Computed values

Crystal  System  Functional  Remark  Areal density of O(film)–Ir(electrode) contacts [per nm²]  Shortest O(film)–Ir(electrode) distance [Å]  Mean contact distance between the film's oxygen and the electrode's iridium atoms [Å]  Areal density of Zr(film)–Ir(electrode) contacts [per nm²]  Shortest Zr(film)–Ir(electrode) distance [Å]  Mean contact distance between the film's zirconium and the electrode's iridium atoms [Å]
a shorted capacitor of polar (Pca21) Hf0.5Zr0.5O2 (111) between Ir(111) electrodes  10 cation planes thick, ordered alloy, fcc Ir strained to fit the film, abrupt single-domain model, polarization counted from cubic fluorite, at the interface that the polarization points toward  r2SCAN+rVV10  not checked against measurements  6.6  2.03  2.08  15.5  2.88  3.31